Relaxed structures from a DFT study of Mg on Si's site at the Si core of the basal 30° Shockley partial in SiC (P63mc)

They can include metastable forms and reference structures, such as a clean host or a free molecule. Learned potentials proposed many of the starting structures, and made any amorphous part.

The defect in the dipole's cell (C448MgSi447), relaxed in r2SCAN:
896
Lattice="19.1785 -20.1684 -0.681 18.2296 20.1684 0.7312 0 0 12.3107" pbc="T T T"
C 20.72 -0.31 0.027
Si 11.869 0.265 0.048
Si 17.146 0.311 0.038
Si 20.817 -2.202 0.141
C 15.397 -0.33 0.091
C 17.272 -17.957 0.187
Si 20.836 -17.334 0.191
C 20.888 -15.443 0.246
C 20.895 -5.352 0.242
Si 19.105 -4.729 0.23
C 19.05 -2.833 0.163
C 24.411 -2.786 0.209
Si 15.491 -2.219 0.196
Si 26.218 -2.179 0.185
C 15.554 -15.433 0.283
Si 19.115 -14.809 0.256
C 19.141 -12.914 0.288
C 24.502 -12.929 0.31
Si 15.588 -12.286 0.324
Si 20.927 -12.29 0.288
C 15.593 -10.403 0.324
C 20.932 -10.399 0.3
Si 17.37 -9.771 0.301
Si 22.715 -9.764 0.319
C 17.361 -7.879 0.284
C 22.704 -7.862 0.313
Si 15.582 -7.261 0.299
Si 20.919 -7.245 0.282
C 15.561 -5.375 0.272
Si 13.782 -4.755 0.312
Si 24.476 -4.694 0.276
C 13.742 -2.863 0.277
Si 10.25 -2.318 0.338
C 13.807 -12.9 0.365
C 10.257 -10.391 0.429
C 26.288 -10.406 0.379
Si 12.037 -9.773 0.377
Si 28.072 -9.766 0.443
C 12.033 -7.892 0.357
Si 10.253 -7.284 0.418
Si 26.283 -7.216 0.384
C 10.25 -5.414 0.422
C 26.272 -5.314 0.351
C 28.065 -7.857 0.467
Si 8.48 -4.784 0.496
Si 29.91 -4.67 0.548
C 8.488 -2.907 0.535
C 31.683 -5.362 0.588
Si 5 -2.222 0.649
Si 8.668 0.248 0.592
C 3.223 -2.845 0.663
Si 31.757 -2.213 0.708
C 5.075 -0.328 0.747
C 30.055 -2.852 0.755
C 31.859 -0.293 0.835
Si 3.326 0.311 0.774
Si 35.421 0.318 0.831
Si 30.132 0.391 0.869
C 3.426 2.202 0.87
Si 7.051 2.787 0.936
C 8.848 2.114 0.988
C 30.222 2.272 1.037
Si 33.745 2.845 0.956
C 7.091 4.683 0.993
Si 5.304 5.337 0.961
Si 7.113 7.86 1.036
Si 10.698 5.297 1.121
Si 32.024 5.381 1.069
C 10.691 7.21 1.121
Si 28.504 2.948 1.151
C 28.479 4.803 1.173
C 26.709 7.296 1.239
Si 12.473 7.854 1.204
Si 28.487 7.907 1.176
C 12.465 9.752 1.212
Si 24.926 10.401 1.231
C 24.93 12.28 1.225
Si 12.474 12.924 1.24
C 24.994 2.27 1.338
C 12.498 4.683 1.259
C 23.18 4.757 1.332
Si 16.077 5.35 1.33
Si 26.706 5.423 1.251
C 16.054 7.245 1.285
C 21.384 7.266 1.314
Si 17.827 7.877 1.306
Si 23.152 7.9 1.29
C 17.819 9.764 1.293
C 23.15 9.777 1.269
Si 14.249 10.39 1.259
Si 19.596 10.4 1.294
C 14.257 12.286 1.278
C 19.606 12.292 1.3
Si 17.828 12.915 1.307
Si 23.159 12.909 1.271
C 17.857 14.804 1.337
C 23.176 14.791 1.3
Si 16.083 15.438 1.334
Si 21.411 15.431 1.336
C 14.342 2.189 1.426
C 19.707 2.216 1.438
Si 12.524 2.786 1.355
Si 17.917 2.838 1.433
Si 23.211 2.874 1.388
C 17.866 4.726 1.363
Si 21.4 5.377 1.35
C 16.14 17.334 1.395
Si 17.924 17.961 1.412
Si 19.808 0.321 1.545
Si 25.098 0.388 1.478
C 18.004 19.858 1.492
C 18.062 -0.321 1.581
C 23.376 -0.29 1.554
Si 14.453 0.299 1.603
C 19.933 -17.96 1.716
Si 18.169 -17.329 1.734
C 16.392 -2.846 1.734
C 21.722 -2.819 1.705
Si 18.148 -2.211 1.69
Si 23.494 -2.188 1.703
C 12.664 -0.352 1.696
C 18.217 -15.439 1.79
Si 16.45 -14.804 1.821
Si 21.794 -14.816 1.794
C 21.819 -12.918 1.825
Si 18.254 -12.289 1.832
Si 23.607 -12.296 1.847
C 18.26 -10.402 1.838
Si 20.039 -9.769 1.835
C 14.694 -7.881 1.847
C 20.029 -7.872 1.822
Si 18.248 -7.253 1.815
C 18.223 -5.364 1.78
C 23.576 -5.336 1.816
Si 16.44 -4.739 1.793
Si 21.781 -4.719 1.776
C 27.202 -2.742 1.81
Si 12.828 -2.234 1.808
C 16.472 -12.912 1.853
Si 12.926 -12.273 1.914
C 12.927 -10.398 1.907
C 23.609 -10.4 1.864
Si 14.703 -9.77 1.866
Si 25.394 -9.763 1.908
C 25.384 -7.855 1.914
Si 12.913 -7.265 1.884
Si 23.597 -7.234 1.856
C 12.894 -5.379 1.868
Si 11.114 -4.758 1.944
Si 27.191 -4.676 1.889
Si 9.364 -9.773 1.977
C 9.363 -7.899 1.963
Si 7.59 -7.275 2.023
Si 28.963 -7.225 2.024
C 7.599 -5.401 2.046
C 28.969 -5.33 2.041
C 11.067 -2.832 1.951
Si 5.84 -4.75 2.105
Si 32.585 -4.715 2.148
Si 7.666 -2.259 2.117
Si 29.064 -2.198 2.116
C 5.879 -2.857 2.162
C 32.675 -2.819 2.239
Si 2.35 -2.209 2.213
C 7.828 -0.368 2.195
Si 34.448 -2.204 2.27
C 2.421 -0.314 2.291
Si 0.668 0.317 2.312
Si 6.026 0.287 2.276
C 29.168 -0.268 2.373
C 34.519 -0.303 2.36
Si 32.759 0.331 2.383
C 6.126 2.174 2.442
Si 4.345 2.819 2.426
C 32.849 2.224 2.494
C 4.395 4.712 2.484
Si 9.781 2.727 2.619
Si 31.11 2.882 2.567
C 9.792 4.644 2.624
C 31.13 4.763 2.618
Si 8.002 5.309 2.557
C 8.009 7.219 2.581
Si 9.793 7.85 2.649
C 27.593 2.335 2.718
Si 29.374 5.418 2.697
C 29.375 7.292 2.705
C 9.787 9.753 2.674
Si 11.569 10.394 2.741
Si 27.615 0.533 2.758
C 25.825 4.793 2.812
Si 13.395 5.33 2.8
C 13.376 7.23 2.759
C 24.043 7.283 2.827
Si 15.154 7.867 2.811
Si 25.816 7.907 2.783
C 15.145 9.758 2.806
C 20.487 9.771 2.832
C 25.816 9.778 2.762
Si 16.925 10.395 2.829
Si 22.261 10.404 2.812
C 11.569 12.299 2.766
C 16.934 12.29 2.841
C 22.269 12.291 2.812
Si 15.153 12.917 2.826
Si 20.496 12.916 2.839
C 11.608 2.135 2.897
C 22.354 2.232 2.946
Si 25.823 2.931 2.854
C 15.192 4.713 2.87
C 20.527 4.737 2.901
Si 18.743 5.362 2.895
Si 24.047 5.403 2.856
C 18.721 7.255 2.853
Si 20.492 7.887 2.85
C 15.183 14.807 2.858
C 20.52 14.801 2.869
Si 18.751 15.436 2.885
C 18.8 17.33 2.942
C 17.039 2.206 2.981
Si 15.239 2.824 2.954
Si 20.571 2.85 2.963
C 15.405 -0.335 3.135
C 20.703 -0.311 3.102
C 26.038 -0.267 3.073
Si 17.15 0.311 3.094
Si 22.447 0.338 3.065
C 19.045 -2.834 3.243
Si 20.808 -2.202 3.22
C 17.272 -17.955 3.265
Si 20.838 -17.334 3.267
C 20.889 -15.443 3.323
Si 19.116 -14.809 3.334
C 15.562 -5.376 3.346
C 20.891 -5.355 3.32
Si 19.102 -4.73 3.309
C 13.742 -2.867 3.334
C 24.44 -2.794 3.269
Si 15.49 -2.223 3.26
Si 26.236 -2.172 3.292
Si 11.793 0.255 3.297
C 15.555 -15.431 3.361
C 13.808 -12.898 3.443
C 19.141 -12.914 3.366
C 24.499 -12.926 3.388
Si 15.588 -12.285 3.4
Si 20.927 -12.291 3.366
C 15.593 -10.402 3.399
C 20.931 -10.4 3.377
Si 17.37 -9.771 3.377
Si 22.714 -9.766 3.397
C 12.033 -7.892 3.434
C 17.361 -7.879 3.359
C 22.702 -7.865 3.39
Si 15.583 -7.261 3.376
Si 20.917 -7.247 3.359
C 26.277 -5.307 3.427
Si 13.782 -4.758 3.385
Si 24.475 -4.702 3.353
C 10.257 -10.39 3.507
C 26.287 -10.408 3.457
Si 12.037 -9.772 3.452
Si 28.071 -9.771 3.523
C 28.065 -7.862 3.546
Si 10.253 -7.286 3.487
Si 26.283 -7.219 3.461
C 10.248 -5.416 3.493
Si 8.477 -4.79 3.585
Si 29.885 -4.691 3.607
C 8.476 -2.917 3.646
Si 10.23 -2.316 3.598
C 31.669 -5.342 3.664
C 3.225 -2.845 3.734
C 29.922 -2.781 3.699
Si 5.002 -2.222 3.718
Si 31.747 -2.198 3.761
C 5.085 -0.327 3.79
Si 3.331 0.311 3.831
Si 8.595 0.262 3.841
C 31.836 -0.29 3.906
Si 35.422 0.321 3.908
C 3.429 2.201 3.945
Si 30.103 0.375 3.995
Si 7.037 2.802 4.021
Si 33.746 2.848 4.035
Si 5.3 5.342 4.04
C 8.813 2.137 4.085
C 30.202 2.256 4.103
C 7.083 4.693 4.072
Si 32.025 5.383 4.148
Si 7.112 7.858 4.114
C 10.22 -0.507 4.161
C 28.481 4.805 4.247
Si 10.7 5.297 4.195
C 10.691 7.21 4.197
Si 28.482 2.945 4.254
C 12.504 4.687 4.33
Si 26.707 5.422 4.332
C 26.709 7.297 4.316
Si 12.473 7.853 4.281
Si 28.487 7.909 4.253
C 12.465 9.752 4.29
C 23.15 9.777 4.346
Si 14.247 10.392 4.337
Si 24.926 10.402 4.308
C 24.931 12.282 4.301
Si 12.468 12.929 4.318
Si 23.159 12.91 4.346
C 24.987 2.258 4.414
Si 12.538 2.796 4.427
C 17.864 4.725 4.442
C 23.18 4.756 4.41
Si 16.075 5.349 4.408
Si 21.4 5.376 4.428
C 16.053 7.244 4.362
C 21.384 7.266 4.391
Si 17.827 7.877 4.384
Si 23.152 7.9 4.367
C 17.819 9.765 4.371
Si 19.596 10.4 4.372
C 14.252 12.293 4.356
C 19.606 12.292 4.378
Si 17.828 12.916 4.385
C 17.857 14.804 4.415
C 23.177 14.792 4.373
Si 16.084 15.439 4.411
Si 21.412 15.431 4.411
C 14.359 2.191 4.498
C 19.703 2.215 4.517
Si 17.913 2.836 4.512
Si 23.211 2.87 4.465
C 16.151 17.334 4.478
Si 17.931 17.962 4.494
C 23.346 -0.295 4.612
Si 19.796 0.32 4.624
Si 25.074 0.366 4.563
C 18.004 19.859 4.57
C 18.042 -0.32 4.661
Si 14.538 0.298 4.666
C 19.936 -17.96 4.793
Si 18.171 -17.33 4.812
C 16.379 -2.843 4.812
C 21.725 -2.824 4.774
Si 18.137 -2.211 4.767
Si 23.498 -2.188 4.772
C 12.849 -0.367 4.753
C 18.218 -15.439 4.867
Si 16.451 -14.804 4.899
Si 21.79 -14.813 4.872
C 16.472 -12.91 4.931
C 21.817 -12.916 4.903
Si 18.254 -12.289 4.91
Si 23.607 -12.297 4.925
C 18.259 -10.402 4.916
C 23.608 -10.4 4.943
Si 14.708 -9.775 4.944
Si 20.039 -9.77 4.913
C 14.705 -7.893 4.924
C 20.027 -7.874 4.899
Si 18.245 -7.253 4.893
Si 23.596 -7.237 4.932
C 12.928 -5.418 4.945
C 18.218 -5.365 4.858
C 23.575 -5.34 4.89
Si 16.434 -4.738 4.871
Si 21.779 -4.722 4.851
C 27.186 -2.74 4.899
Si 12.874 -2.261 4.883
Si 12.927 -12.27 4.991
C 12.928 -10.394 4.984
Si 25.393 -9.765 4.986
C 9.366 -7.891 5.042
C 25.384 -7.855 4.989
Si 12.931 -7.285 4.961
Si 11.154 -4.837 5.019
Si 27.185 -4.673 4.976
C 11.168 -3.009 5.021
Si 9.366 -9.769 5.055
Si 7.589 -7.277 5.103
Si 28.963 -7.227 5.102
C 7.592 -5.406 5.126
C 28.971 -5.323 5.114
Si 5.83 -4.756 5.183
Si 32.58 -4.72 5.228
C 5.846 -2.87 5.242
Si 7.603 -2.251 5.199
Si 29.019 -2.159 5.212
C 32.639 -2.823 5.294
Si 2.361 -2.209 5.291
Si 34.437 -2.205 5.336
C 7.616 -0.358 5.295
C 2.441 -0.314 5.367
C 34.519 -0.305 5.428
Si 0.677 0.317 5.388
Si 5.93 0.303 5.367
C 29.145 -0.253 5.488
Si 32.765 0.33 5.461
C 6.102 2.187 5.523
Si 4.334 2.83 5.507
C 32.848 2.222 5.566
Si 31.103 2.871 5.642
C 4.389 4.719 5.562
Si 8.003 5.309 5.633
Si 9.8 2.74 5.686
C 9.798 4.651 5.701
C 31.128 4.757 5.69
C 8.009 7.218 5.659
Si 9.794 7.848 5.727
C 27.585 2.374 5.79
Si 29.376 5.424 5.77
C 13.375 7.228 5.838
C 29.377 7.297 5.78
C 9.788 9.751 5.751
C 25.817 9.78 5.839
Si 11.569 10.394 5.819
C 11.569 12.301 5.843
C 10.246 -0.516 5.9
Si 25.83 2.933 5.921
C 25.82 4.799 5.889
Si 13.393 5.326 5.881
Si 24.047 5.405 5.933
C 18.722 7.255 5.93
C 24.042 7.286 5.904
Si 15.153 7.867 5.888
Si 20.492 7.886 5.928
Si 25.816 7.908 5.86
C 15.144 9.759 5.882
C 20.487 9.771 5.909
Si 16.924 10.395 5.906
Si 22.262 10.404 5.89
C 16.933 12.291 5.918
C 22.271 12.292 5.89
Si 15.151 12.917 5.905
Si 20.497 12.916 5.917
C 15.18 14.809 5.934
C 20.523 14.802 5.946
C 11.639 2.153 5.957
C 22.356 2.229 6.024
Si 15.236 2.823 6.035
Si 20.574 2.848 6.041
C 15.19 4.712 5.951
C 20.528 4.736 5.978
Si 18.744 5.362 5.972
Si 18.754 15.436 5.962
C 18.811 17.331 6.019
C 25.942 -0.289 6.085
Si 22.446 0.334 6.138
Si 27.582 0.552 6.148
C 17.037 2.206 6.064
C 15.397 -0.33 6.247
C 20.702 -0.314 6.178
Si 11.87 0.265 6.204
Si 17.147 0.311 6.194
C 17.272 -17.956 6.339
Si 20.836 -17.334 6.347
C 19.042 -2.835 6.314
C 24.42 -2.805 6.342
Si 20.805 -2.205 6.291
C 15.554 -15.432 6.436
C 20.888 -15.443 6.401
Si 19.115 -14.81 6.412
C 19.141 -12.914 6.444
Si 20.926 -12.291 6.444
C 17.361 -7.879 6.439
Si 20.916 -7.248 6.436
C 15.561 -5.375 6.428
C 20.89 -5.357 6.395
Si 19.101 -4.731 6.384
Si 24.468 -4.706 6.429
C 13.741 -2.863 6.433
Si 15.49 -2.219 6.351
Si 26.206 -2.16 6.369
C 13.807 -12.898 6.518
C 24.501 -12.93 6.466
Si 15.588 -12.285 6.479
C 15.593 -10.402 6.48
C 20.93 -10.4 6.455
C 26.287 -10.411 6.533
Si 12.038 -9.772 6.532
Si 17.37 -9.771 6.456
Si 22.713 -9.767 6.475
C 12.033 -7.892 6.512
C 22.701 -7.867 6.467
Si 15.583 -7.26 6.454
Si 26.282 -7.221 6.539
C 26.272 -5.31 6.503
Si 13.782 -4.755 6.468
Si 10.25 -2.318 6.493
C 10.258 -10.39 6.584
Si 28.07 -9.772 6.599
C 28.063 -7.865 6.62
Si 10.254 -7.284 6.574
C 10.25 -5.414 6.578
C 31.672 -5.347 6.744
Si 8.48 -4.784 6.652
Si 29.888 -4.698 6.687
C 8.488 -2.907 6.691
C 29.928 -2.795 6.719
Si 8.668 0.248 6.747
C 3.225 -2.845 6.819
Si 5.001 -2.222 6.805
Si 31.752 -2.203 6.841
C 5.075 -0.328 6.902
Si 3.326 0.311 6.93
C 31.876 -0.298 6.979
Si 35.421 0.32 6.984
C 3.426 2.202 7.026
Si 30.145 0.344 7.062
C 8.848 2.114 7.144
Si 7.051 2.787 7.092
Si 33.745 2.845 7.111
C 7.091 4.683 7.149
Si 5.304 5.336 7.117
C 30.204 2.247 7.176
Si 32.024 5.383 7.222
Si 7.112 7.857 7.191
Si 28.487 2.973 7.308
C 28.491 4.827 7.324
Si 10.698 5.296 7.276
C 10.691 7.21 7.276
Si 28.488 7.908 7.331
C 12.499 4.683 7.414
Si 26.711 5.425 7.405
C 16.054 7.245 7.439
C 26.709 7.299 7.393
Si 12.473 7.854 7.359
Si 23.152 7.899 7.445
C 12.465 9.752 7.367
C 17.819 9.765 7.448
C 23.15 9.777 7.424
Si 14.248 10.391 7.415
Si 19.596 10.4 7.449
Si 24.926 10.401 7.386
C 14.254 12.291 7.434
C 24.93 12.28 7.38
Si 12.47 12.926 7.399
Si 23.159 12.909 7.426
C 24.997 2.252 7.49
Si 12.525 2.786 7.511
Si 23.22 2.866 7.542
C 17.866 4.725 7.519
C 23.182 4.753 7.487
Si 16.077 5.35 7.485
Si 21.402 5.374 7.505
C 21.384 7.265 7.469
Si 17.827 7.877 7.461
C 19.606 12.292 7.454
Si 17.828 12.916 7.462
C 17.857 14.804 7.49
C 23.177 14.791 7.456
Si 16.084 15.438 7.488
Si 21.412 15.431 7.491
C 16.148 17.334 7.543
Si 25.069 0.351 7.627
C 14.342 2.189 7.582
C 19.707 2.215 7.595
Si 17.917 2.837 7.59
Si 17.93 17.962 7.565
C 18.004 19.859 7.643
C 18.062 -0.322 7.74
C 23.34 -0.3 7.701
Si 19.809 0.32 7.704
C 21.708 -2.826 7.845
Si 18.148 -2.212 7.845
Si 23.476 -2.195 7.842
Si 14.454 0.298 7.76
C 19.932 -17.96 7.871
Si 18.168 -17.331 7.89
C 18.216 -15.44 7.945
Si 21.793 -14.817 7.95
C 18.223 -5.365 7.937
Si 16.44 -4.739 7.949
Si 21.776 -4.723 7.927
C 16.392 -2.846 7.89
C 12.665 -0.352 7.852
Si 16.449 -14.805 7.976
C 16.471 -12.912 8.008
C 21.818 -12.918 7.981
Si 18.253 -12.29 7.988
Si 23.606 -12.297 8.002
C 18.259 -10.402 7.993
C 23.607 -10.401 8.02
Si 14.704 -9.77 8.022
Si 20.039 -9.769 7.991
C 14.694 -7.88 8.002
C 20.029 -7.873 7.978
Si 12.914 -7.265 8.039
Si 18.248 -7.253 7.971
Si 23.595 -7.238 8.009
C 12.894 -5.379 8.024
C 23.571 -5.344 7.966
C 27.19 -2.731 7.965
Si 12.828 -2.234 7.964
Si 12.927 -12.271 8.07
C 12.928 -10.396 8.062
Si 9.365 -9.773 8.133
Si 25.393 -9.767 8.062
C 9.363 -7.899 8.119
C 25.381 -7.861 8.064
Si 11.114 -4.758 8.1
Si 27.187 -4.67 8.051
C 11.068 -2.832 8.107
Si 7.59 -7.275 8.179
Si 28.961 -7.229 8.177
C 7.599 -5.401 8.201
C 28.966 -5.339 8.182
Si 5.84 -4.75 8.26
Si 32.585 -4.721 8.312
C 5.879 -2.857 8.318
Si 7.666 -2.259 8.273
Si 29.074 -2.196 8.294
C 32.67 -2.824 8.362
Si 2.35 -2.21 8.368
Si 34.445 -2.206 8.408
C 7.828 -0.368 8.35
C 2.42 -0.314 8.445
Si 6.026 0.287 8.431
C 34.529 -0.306 8.51
Si 0.666 0.317 8.467
Si 32.77 0.322 8.548
Si 27.644 0.533 8.53
C 29.278 -0.299 8.599
C 6.126 2.173 8.598
C 32.852 2.22 8.642
Si 4.345 2.819 8.582
C 4.395 4.711 8.64
Si 31.109 2.875 8.71
Si 8.001 5.308 8.712
C 8.008 7.219 8.736
Si 9.781 2.727 8.774
C 9.792 4.644 8.779
C 31.132 4.762 8.763
Si 9.793 7.849 8.805
C 9.787 9.752 8.83
C 27.622 2.364 8.872
Si 29.378 5.425 8.85
C 13.376 7.23 8.914
C 29.377 7.298 8.862
Si 25.817 7.906 8.938
C 25.816 9.778 8.917
Si 11.569 10.393 8.896
C 11.57 12.296 8.921
Si 25.855 2.923 8.992
C 15.192 4.712 9.025
C 25.829 4.792 8.963
Si 13.395 5.33 8.955
Si 24.053 5.4 9.008
C 18.722 7.254 9.008
C 24.044 7.282 8.982
Si 15.154 7.866 8.965
Si 20.492 7.886 9.005
C 15.146 9.757 8.959
C 20.487 9.77 8.987
Si 16.925 10.395 8.984
Si 22.261 10.404 8.967
C 16.935 12.289 8.995
C 22.269 12.29 8.967
Si 15.154 12.915 8.983
Si 20.496 12.915 8.994
C 15.185 14.805 9.01
C 20.52 14.801 9.024
Si 18.751 15.435 9.04
C 11.608 2.135 9.053
C 17.039 2.205 9.138
C 22.36 2.229 9.102
Si 15.239 2.824 9.109
Si 20.576 2.847 9.119
C 20.528 4.735 9.056
Si 18.744 5.361 9.05
C 18.8 17.33 9.097
C 26.056 -0.256 9.185
Si 22.458 0.334 9.224
C 15.406 -0.335 9.292
C 20.711 -0.312 9.267
Si 17.152 0.31 9.252
C 17.272 -17.958 9.42
Si 20.837 -17.335 9.423
C 19.047 -2.834 9.398
C 24.395 -2.793 9.389
Si 15.491 -2.223 9.417
Si 20.812 -2.204 9.374
Si 26.193 -2.17 9.44
C 15.554 -15.434 9.515
C 20.888 -15.444 9.478
Si 19.115 -14.81 9.489
C 19.141 -12.914 9.521
C 24.5 -12.926 9.543
Si 20.926 -12.291 9.521
C 20.931 -10.4 9.533
Si 17.37 -9.771 9.533
C 17.361 -7.879 9.515
C 22.703 -7.865 9.547
Si 15.583 -7.261 9.532
Si 20.918 -7.246 9.515
C 15.562 -5.376 9.503
C 20.893 -5.354 9.476
Si 13.783 -4.758 9.541
Si 19.103 -4.73 9.464
Si 24.472 -4.697 9.498
C 13.743 -2.867 9.49
Si 11.793 0.255 9.452
C 13.807 -12.9 9.597
Si 15.588 -12.286 9.555
C 15.593 -10.402 9.555
C 26.287 -10.407 9.612
Si 12.038 -9.773 9.608
Si 22.714 -9.766 9.553
C 12.033 -7.892 9.59
Si 10.254 -7.286 9.642
Si 26.282 -7.222 9.61
C 10.248 -5.416 9.648
C 26.267 -5.328 9.564
C 10.257 -10.39 9.664
Si 28.072 -9.767 9.679
C 28.065 -7.859 9.701
Si 8.477 -4.79 9.74
Si 29.911 -4.699 9.744
C 30.035 -2.888 9.668
C 31.689 -5.374 9.823
C 8.476 -2.918 9.802
Si 10.23 -2.316 9.754
C 3.223 -2.845 9.89
Si 5.001 -2.222 9.874
Si 31.734 -2.22 9.902
C 5.084 -0.327 9.946
Si 3.329 0.311 9.987
Si 8.595 0.262 9.996
C 31.878 -0.303 10.07
Si 35.422 0.317 10.066
Si 30.144 0.355 10.141
C 3.428 2.201 10.1
C 8.813 2.137 10.24
C 30.23 2.261 10.244
Si 7.037 2.802 10.176
Si 33.744 2.844 10.189
C 7.083 4.693 10.228
Si 5.3 5.342 10.195
C 10.219 -0.507 10.316
Si 32.024 5.381 10.299
Si 7.112 7.859 10.27
Si 28.508 2.943 10.372
C 28.488 4.807 10.405
Si 10.7 5.297 10.35
C 10.691 7.21 10.352
Si 12.473 7.854 10.437
Si 28.488 7.908 10.41
C 12.466 9.752 10.446
C 12.504 4.687 10.485
Si 26.712 5.42 10.481
C 16.053 7.244 10.517
C 21.384 7.265 10.546
C 26.71 7.296 10.47
Si 17.827 7.877 10.539
Si 23.152 7.9 10.521
C 17.819 9.764 10.526
C 23.15 9.777 10.501
Si 14.25 10.388 10.493
Si 19.596 10.4 10.527
Si 24.926 10.401 10.463
C 14.26 12.282 10.511
C 19.606 12.292 10.533
C 24.931 12.281 10.457
Si 12.478 12.918 10.477
Si 17.828 12.915 10.54
Si 23.159 12.91 10.502
C 23.176 14.792 10.529
C 25.002 2.27 10.564
Si 12.537 2.796 10.582
Si 23.22 2.871 10.616
C 17.865 4.724 10.597
C 23.182 4.756 10.564
Si 16.075 5.348 10.563
Si 21.402 5.376 10.582
C 17.857 14.804 10.569
Si 16.083 15.437 10.567
Si 21.411 15.431 10.566
C 16.141 17.333 10.627
Si 17.925 17.961 10.647
Si 25.126 0.387 10.682
C 14.359 2.191 10.653
C 19.706 2.215 10.673
Si 17.915 2.835 10.668
C 18.004 19.858 10.726
C 18.047 -0.32 10.82
C 23.393 -0.292 10.783
Si 14.538 0.298 10.822
Si 19.803 0.319 10.784
C 19.935 -17.961 10.949
C 21.729 -2.819 10.931
Si 18.142 -2.21 10.924
Si 23.506 -2.192 10.923
C 12.849 -0.367 10.908
Si 18.17 -17.331 10.968
C 18.217 -15.44 11.023
Si 21.79 -14.812 11.028
Si 18.246 -7.253 11.049
C 18.221 -5.363 11.015
C 23.58 -5.333 11.046
Si 16.436 -4.738 11.027
Si 21.784 -4.718 11.007
C 16.382 -2.842 10.969
C 26.976 -2.802 10.99
Si 12.874 -2.261 11.038
Si 16.449 -14.805 11.054
C 16.471 -12.911 11.086
C 21.817 -12.915 11.059
Si 12.926 -12.273 11.148
Si 18.254 -12.29 11.065
Si 23.607 -12.296 11.081
C 12.928 -10.397 11.14
C 18.259 -10.401 11.071
C 23.609 -10.4 11.099
Si 14.708 -9.776 11.099
Si 20.039 -9.768 11.069
Si 25.394 -9.762 11.141
C 14.705 -7.894 11.08
C 20.028 -7.872 11.056
C 25.385 -7.854 11.144
Si 12.931 -7.285 11.117
Si 23.6 -7.231 11.088
C 12.928 -5.419 11.101
Si 27.154 -4.65 11.109
Si 9.366 -9.769 11.211
C 9.366 -7.891 11.197
Si 11.154 -4.837 11.174
C 11.168 -3.009 11.176
Si 7.589 -7.277 11.258
Si 28.963 -7.202 11.258
C 7.591 -5.406 11.281
C 28.969 -5.298 11.268
Si 5.829 -4.756 11.338
Si 32.582 -4.728 11.384
C 5.845 -2.87 11.397
Si 7.603 -2.251 11.354
Si 2.357 -2.21 11.446
Mg 28.994 -2.222 11.356
C 32.64 -2.831 11.452
Si 34.428 -2.21 11.492
C 7.616 -0.358 11.45
C 2.439 -0.314 11.522
Si 0.675 0.316 11.545
Si 5.929 0.303 11.522
C 34.526 -0.309 11.593
Si 32.769 0.319 11.619
C 29.222 -0.122 11.652
C 6.102 2.187 11.678
C 32.853 2.218 11.724
Si 4.334 2.831 11.662
C 4.389 4.719 11.718
Si 9.8 2.74 11.842
Si 31.112 2.874 11.787
C 31.131 4.759 11.846
Si 8.003 5.31 11.789
C 8.009 7.22 11.814
Si 27.647 0.56 11.929
C 27.584 2.366 11.945
C 9.798 4.651 11.856
Si 29.376 5.418 11.925
C 29.376 7.292 11.94
Si 9.793 7.849 11.882
C 9.787 9.752 11.907
C 25.821 4.803 12.043
Si 13.393 5.326 12.036
C 13.375 7.227 11.993
Si 15.154 7.865 12.044
Si 25.817 7.907 12.015
C 15.146 9.755 12.039
C 25.817 9.779 11.995
Si 11.568 10.396 11.974
Si 22.262 10.404 12.045
C 11.567 12.299 11.999
C 22.271 12.292 12.045
C 10.245 -0.516 12.055
C 11.639 2.153 12.112
Si 25.826 2.944 12.076
C 15.19 4.712 12.106
C 20.529 4.736 12.133
Si 18.745 5.362 12.127
Si 24.047 5.407 12.086
C 18.722 7.255 12.085
C 24.042 7.286 12.06
Si 20.492 7.887 12.083
C 20.487 9.771 12.065
Si 16.925 10.394 12.062
C 16.936 12.289 12.074
Si 15.154 12.914 12.06
Si 20.496 12.916 12.072
C 15.186 14.804 12.09
C 20.521 14.802 12.101
Si 18.752 15.436 12.118
C 17.036 2.206 12.219
C 22.363 2.231 12.177
Si 15.235 2.823 12.19
Si 20.576 2.848 12.195
C 18.804 17.33 12.175
C 26.067 -0.251 12.31
Si 22.469 0.337 12.296
